First-principles data

Calculations on AgZn5C3 (P3) with DFT-r2SCAN yield an energy of formation of 0.01 eV/atom.
With DFT-r2SCAN, we obtain for In2O (P21/m) an energy of formation of -0.91 eV/atom.
Calculations on SnMoO4 (P213) with r2SCAN+rVV10 yield an energy of formation of -1.92 eV/atom.
With DFT-r2SCAN, we obtain for TiMo4Ga2 (P2/c) an energy of formation of -0.22 eV/atom.
With DFT-r2SCAN, we obtain for In2IrO6 (P42/mnm) an energy of formation of -1.28 eV/atom.
Calculations on MoCrB4 (R3m) with DFT-r2SCAN yield an energy of formation of -0.38 eV/atom.
With DFT-r2SCAN, we obtain for Ba2NiAlN3 (Pca21) an energy of formation of -0.87 eV/atom.
Calculations on Cr7N (P-1) (no spin) with DFT-r2SCAN yield an energy of formation of 0.15 eV/atom.